amorphous mixed oxide of indium, gallium and zinc in the atomic proportions 2:3:1, O atom (bonded to 2 In, 1 Ga and 1 Zn at 1.97 to 2.41 Å), defect-free quenched configuration #4 by r2SCAN with semicore states (remark: such values missed their lab check; a learned potential made the glass) → ¹⁷O quadrupole coupling constant (C_Q) 5.67 MHz
amorphous indium zinc oxide with an atomic In:Zn ratio of 1:3, O atom (bonded to 1 In and 3 Zn at 1.97 to 2.09 Å), defect-free quenched configuration #7 by LAK on r2SCAN geometries (remark: such values missed their lab check; a learned potential made the glass) → ¹⁷O quadrupole coupling constant (C_Q) 3.31 MHz
amorphous Ga-Zn oxide (Ga:Zn = 5:1), O atom (bonded to 3 Ga; 2.86 Å from the defect) at an O vacancy holding two H (charge 0; as two H on metals; the missing O was bonded to 3 Ga; nearest metals Ga at 1.8 Å, Ga at 2.1 Å, Ga at 2.2 Å, Ga at 3.1 Å and Zn at 3.4 Å) by LAK on r2SCAN geometries (remark: such values missed their lab check; a learned potential made the glass) → ¹⁷O quadrupole coupling constant (C_Q) 4.80 MHz
amorphous mixed oxide of indium, gallium and zinc in the atomic proportions 1:1:4, O atom (bonded to 3 In and 1 Zn at 2.05 to 2.27 Å), defect-free quenched configuration #6 by LAK on r2SCAN geometries (remark: such values missed their lab check; a learned potential made the glass) → ¹⁷O quadrupole coupling constant (C_Q) 1.85 MHz
amorphous gallium zinc oxide with an atomic Ga:Zn ratio of 2:1, O atom (bonded to 2 Ga and 1 Zn at 1.83 to 2.02 Å), defect-free quenched configuration #4 by LAK on r2SCAN geometries (remark: such values missed their lab check; a learned potential made the glass) → ¹⁷O quadrupole coupling constant (C_Q) 4.83 MHz
amorphous indium zinc oxide with an atomic In:Zn ratio of 1:2, O atom (neighbours Zn at 1.91 Å (which has 4 O), Zn at 1.92 Å (4 O), Zn at 1.92 Å (4 O), Zn at 2.10 Å (4 O); 2.66 Å from the defect) at an O vacancy with one H 2.9 Å away (charge -1; as H on metal; the missing O was bonded to 4 Zn; the metals nearest to the vacant site are Zn at 1.5 Å, Zn at 1.6 Å, Zn at 1.8 Å, Zn at 2.3 Å and Zn at 3.2 Å) by DFT (r2SCAN) (remark: such values missed their lab check; a learned potential made the glass; it may ionize in a larger cell; metals trap two of the electrons, and in HSE06 such forms are almost never as stable as charge +1; the sign means little, as η is near 1) → ¹⁷O quadrupole coupling constant (C_Q) 2.07 MHz, quadrupolar asymmetry parameter ηQ 0.89
amorphous mixed oxide of indium, gallium and zinc in the atomic proportions 2:1:1, O atom (bonded to 3 In and 1 Ga; 3.12 Å from the defect) at an O vacancy holding one H (charge -1; as H on metal; the missing O was bonded to 3 In and 1 Zn; nearest metals In at 1.8 Å, In at 2.1 Å, Zn at 2.2 Å, In at 2.3 Å and Ga at 3.2 Å) by LAK on r2SCAN geometries (remark: such values missed their lab check; a learned potential made the glass; it may ionize in a larger cell; metals trap two of the electrons, and in HSE06 such forms are almost never as stable as charge +1) → ¹⁷O quadrupole coupling constant (C_Q) 1.98 MHz
amorphous Ga-Zn oxide (Ga:Zn = 1:1), O atom (bonded to 1 Ga and 2 Zn; to 1 Ga and 3 Zn without the defect; 3.63 Å from the defect) at interstitial H (charge -1; as a hydroxyl; nearest metals Zn at 2.5 Å, Ga at 2.5 Å, Zn at 2.5 Å, Ga at 2.6 Å and Ga at 3.0 Å) by DFT (r2SCAN) (remark: such values missed their lab check; a learned potential made the glass; metals trap two of the electrons; includes a lasting rearrangement of the glass; the sign means little, as η is near 1) → ¹⁷O quadrupole coupling constant (C_Q) -3.21 MHz, quadrupolar asymmetry parameter ηQ 0.98
amorphous indium gallium oxide with an atomic In:Ga ratio of 2:1, O atom (bonded to 2 In and 1 Ga; 3.45 Å from the defect) at interstitial H (charge +1; as a hydroxyl; nearest metals Ga at 2.3 Å, In at 2.4 Å, Ga at 2.6 Å, In at 3.0 Å and In at 3.4 Å) by LAK on r2SCAN geometries (remark: such values missed their lab check; a learned potential made the glass) → ¹⁷O quadrupole coupling constant (C_Q) 4.36 MHz
amorphous mixed oxide of indium, gallium and zinc in the atomic proportions 3:2:1, O atom (bonded to 2 In and 1 Zn at 1.94 to 2.08 Å), defect-free quenched configuration #4 by LAK on r2SCAN geometries (remark: such values missed their lab check; a learned potential made the glass) → ¹⁷O quadrupole coupling constant (C_Q) 5.42 MHz
amorphous mixed oxide of indium, gallium and zinc in the atomic proportions 1:3:2, O atom (neighbours Ga at 1.93 Å (which has 5 O), Ga at 1.99 Å (5 O), Ga at 2.03 Å (4 O), In at 2.28 Å (5 O); 2.35 Å from the defect) at an O vacancy (charge 0; the missing O was bonded to 1 In and 2 Ga; nearest metals Ga at 1.6 Å, Ga at 1.8 Å, In at 2.5 Å, Ga at 3.0 Å and Zn at 3.2 Å) by DFT (r2SCAN) (remark: such values missed their lab check; a learned potential made the glass) → ¹⁷O quadrupole coupling constant (C_Q) -2.05 MHz, quadrupolar asymmetry parameter ηQ 0.58
amorphous indium gallium oxide with an atomic In:Ga ratio of 1:1, O atom (bonded to 3 In and 1 Ga at 1.87 to 2.45 Å), defect-free quenched configuration #5 by r2SCAN with semicore states (remark: such values missed their lab check; a learned potential made the glass) → ¹⁷O quadrupole coupling constant (C_Q) 2.62 MHz
amorphous indium zinc oxide with an atomic In:Zn ratio of 2:1, O atom (bonded to 2 In and 2 Zn; 3.86 Å from the defect) at interstitial H (charge +1; as a hydroxyl; nearest metals Zn at 2.4 Å, In at 2.6 Å, In at 2.8 Å, In at 2.9 Å and In at 3.0 Å) by DFT (r2SCAN) (remark: such values missed their lab check; a learned potential made the glass; the structure isn't a minimum in HSE06; the sign means little, as η is near 1) → ¹⁷O quadrupole coupling constant (C_Q) 2.39 MHz, quadrupolar asymmetry parameter ηQ 0.98
amorphous indium gallium oxide with an atomic In:Ga ratio of 1:5, O atom (bonded to 2 In and 2 Ga; 3.24 Å from the defect) at interstitial H (charge -1; as H on metal; nearest metals Ga at 1.6 Å, Ga at 2.1 Å, In at 2.9 Å, Ga at 3.0 Å and Ga at 3.0 Å) by LAK on r2SCAN geometries (remark: such values missed their lab check; a learned potential made the glass; usually not the lowest form at this charge) → ¹⁷O quadrupole coupling constant (C_Q) 1.77 MHz
amorphous In-Ga-Zn oxide (In:Ga:Zn = 1:4:1), O atom (bonded to 1 In, 2 Ga and 1 Zn; to 1 In, 1 Ga and 1 Zn without the defect; 2.48 Å from the defect) at an O vacancy holding one H (charge -1; as H on metal; the missing O was bonded to 1 In, 1 Ga and 1 Zn; nearest metals Ga at 1.5 Å, In at 1.8 Å, Zn at 2.3 Å, In at 3.4 Å and Ga at 3.6 Å) by DFT (r2SCAN) (remark: such values missed their lab check; a learned potential made the glass; metals trap two of the electrons, and in HSE06 such forms are almost never as stable as charge +1) → ¹⁷O quadrupole coupling constant (C_Q) -3.38 MHz, quadrupolar asymmetry parameter ηQ 0.70
glassy In₂O₃, O atom (neighbours In at 2.10 Å (which has 5 O), In at 2.18 Å (5 O), In at 2.19 Å (3 O), In at 2.29 Å (5 O); 2.51 Å from the defect) at an O vacancy holding two H (charge 0; as two H on metals; the missing O was bonded to 4 In; nearest metals In at 2.1 Å, In at 2.2 Å, In at 2.4 Å, In at 2.9 Å and In at 3.9 Å) by DFT (r2SCAN) (remark: such values missed their lab check; a learned potential made the glass) → ¹⁷O quadrupole coupling constant (C_Q) 1.61 MHz, quadrupolar asymmetry parameter ηQ 0.66
glassy Ga₂O₃, O atom (bonded to 3 Ga at 1.85 to 2.03 Å), defect-free quenched configuration #7 by r2SCAN with semicore states (remark: such values missed their lab check; a learned potential made the glass) → ¹⁷O quadrupole coupling constant (C_Q) 5.99 MHz
amorphous In-Zn oxide (In:Zn = 1:5), O atom (of a hydroxyl; neighbours Zn at 1.97 Å (which has 4 O), Zn at 2.01 Å (4 O), Zn at 2.06 Å (4 O); H at 1.006 Å; 1.01 Å from the defect) at interstitial H (charge +1; as a hydroxyl; nearest metals Zn at 2.2 Å, Zn at 2.3 Å, Zn at 2.4 Å, Zn at 2.5 Å and Zn at 2.6 Å) by DFT (r2SCAN) (remark: such values missed their lab check; a learned potential made the glass) → ¹⁷O quadrupole coupling constant (C_Q) -3.14 MHz, quadrupolar asymmetry parameter ηQ 0.54
amorphous In-Ga-Zn oxide (In:Ga:Zn = 10:1:1), O atom (bonded to 4 In at 2.13 to 2.24 Å), defect-free, quenched sample 5 by LAK on r2SCAN geometries (remark: such values missed their lab check; a learned potential made the glass) → ¹⁷O quadrupole coupling constant (C_Q) -2.10 MHz
amorphous In-Ga oxide (In:Ga = 1:2), O atom (bonded to 1 In and 2 Ga at 1.86 to 2.29 Å), defect-free, quenched sample 5 by r2SCAN with semicore states (remark: such values missed their lab check; a learned potential made the glass) → ¹⁷O quadrupole coupling constant (C_Q) 6.53 MHz
amorphous In-Ga-Zn oxide (In:Ga:Zn = 5:1:3), O atom (bonded to 1 In and 3 Zn; 3.88 Å from the defect) at interstitial H (charge -1; as a hydroxyl; nearest metals In at 2.5 Å, In at 2.5 Å, Zn at 2.5 Å, In at 2.6 Å and In at 2.7 Å) by LAK on r2SCAN geometries (remark: such values missed their lab check; a learned potential made the glass; it may ionize in a larger cell; metals trap two of the electrons, and in HSE06 such forms are almost never as stable as charge +1; includes a lasting rearrangement of the glass) → ¹⁷O quadrupole coupling constant (C_Q) 3.87 MHz
amorphous In-Ga-Zn oxide (In:Ga:Zn = 3:1:1), O atom (bonded to 2 In, 1 Ga and 1 Zn; 2.55 Å from the defect) at an O vacancy holding one H (charge +1; as H on metal; the missing O was bonded to 2 In, 1 Ga and 1 Zn; nearest metals Ga at 1.7 Å, In at 2.2 Å, In at 2.3 Å, Zn at 2.7 Å and Ga at 3.2 Å) by DFT (r2SCAN) (remark: such values missed their lab check; a learned potential made the glass; includes a lasting rearrangement of the glass) → ¹⁷O quadrupole coupling constant (C_Q) 3.21 MHz, quadrupolar asymmetry parameter ηQ 0.67
amorphous mixed oxide of indium, gallium and zinc in the atomic proportions 4:1:1, O atom (bonded to 2 In and 2 Zn; 2.76 Å from the defect) at interstitial H (charge -1; as H on metal; nearest metals In at 1.8 Å, In at 2.1 Å, Zn at 3.0 Å, In at 3.1 Å and In at 3.4 Å) by HSE06 on r2SCAN geometries (remark: such values missed their lab check; a learned potential made the glass; usually not the lowest form at this charge) → ¹⁷O quadrupole coupling constant (C_Q) 0.90 MHz
amorphous InGaZnO4 (cooled at 3 K/ps), O atom (bonded to 1 In and 3 Zn; 3.49 Å from the defect) at an O vacancy with one H 2.2 Å away (charge -1; as H on metal; the missing O was bonded to 2 Ga and 1 Zn; the metals nearest to the vacant site are Ga at 1.6 Å, Ga at 1.6 Å, Zn at 2.1 Å, Ga at 3.2 Å and Zn at 3.4 Å) by DFT (r2SCAN) (remark: such values missed their lab check; a learned potential made the glass; metals trap two of the electrons, and in HSE06 such forms are almost never as stable as charge +1; the sign means little, as η is near 1) → ¹⁷O quadrupole coupling constant (C_Q) -0.99 MHz, quadrupolar asymmetry parameter ηQ 0.94